At the LDA level, Mg4SSe2Te in C2/m (remark: doubtful) shows a CBM effective mass of 0.27 m_e. At the optPBE-vdW level, HgZnS2 in Pmn21 shows a CBM effective mass of 0.06 m_e. According to rev-vdW-DF2, CaZnPH in R-3m has a CBM effective mass of 0.44 m_e. At the AM05 level, KTl2NbSe4 in I-42m (remark: doubtful) shows a CBM effective mass of 0.97 m_e. At the mBJ level, SrCaPb2TeSe3 in Pm shows a CBM effective mass of 0.30 m_e. At the r2SCAN level, K2BeO2 in I4/mmm shows a CBM effective mass of 0.51 m_e. At the r2SCAN level, KAgO in P4/nmm shows a CBM effective mass of 0.28 m_e. At the vdW-DF3-opt1 level, HfSeH2 in R-3m shows a CBM effective mass of 0.44 m_e. At the r2SCAN level, ZnHg2SSe2 in Cmc21 (remark: doubtful: the gap is so narrow that the bands may be inverted) shows a CBM effective mass of 0.04 m_e. According to mBJ, SrCdO2 in R-3m has a CBM effective mass of 0.38 m_e. According to r2SCAN, Cd2HfO4 in C2/m has a CBM effective mass of 0.30 m_e. At the BEEF-vdW level, VSbO5 in P4/nmm shows a CBM effective mass of 2.02 m_e. At the SCAN+rVV10 level, MgHgS2 in R-3m (remark: doubtful) shows a CBM effective mass of 0.40 m_e. According to optB86b-vdW, Ti2Sn2TeS3Se4 in P1 has a CBM effective mass of 0.65 m_e. At the TASK level, Cd8SeTe7 in P-4m2 shows a CBM effective mass of 0.13 m_e. At the HSE06 level, CsHS3 in P21 shows a CBM effective mass of 1.07 m_e. According to rMS-RPBEl, InAl5P4As2 in P3m1 has a CBM effective mass of 0.34 m_e. According to r2SCAN+rVV10, Ge4F4I3Br in Cm has a CBM effective mass of 0.52 m_e. According to HSE06, Y4N2Br5Cl in Cm has a CBM effective mass of 1.50 m_e. At the r2SCAN level, Ba2GaNbO6 in Fm-3m (remark: doubtful) shows a CBM effective mass of 1.72 m_e. According to BEEF-vdW, Ti2CN4 in P-3m1 has a CBM effective mass of 1.17 m_e. According to LDA, CaYAuTe3 in Cmcm has a CBM effective mass of 0.44 m_e. According to PBEsol+SOC, MgTiTeO6 in P312 has a CBM effective mass of 0.59 m_e. According to HLE17, GeSi11 in Pmm2 has a CBM effective mass of 0.31 m_e. At the LDA level, NaCaBi in F-43m shows a CBM effective mass of 0.13 m_e. At the AM05 level, YMoN3 in Ama2 (remark: doubtful) shows a CBM effective mass of 0.67 m_e. At the LDA level, Cd2P2O7 in C2/m shows a CBM effective mass of 0.41 m_e. At the GAM level, TlPN2 in Fd-3m shows a CBM effective mass of 0.26 m_e. At the GLLB-SC level, CaMg3Te4 in Pm-3m shows a CBM effective mass of 0.26 m_e. At the PBEsol level, Ga4S4TeSe in Imm2 shows a CBM effective mass of 0.41 m_e. According to r2SCAN, Rb3SeO4F in P-43m has a CBM effective mass of 0.56 m_e. According to PBEsol+D3(BJ), ZnIn3AsTe4 in P1 has a CBM effective mass of 0.06 m_e.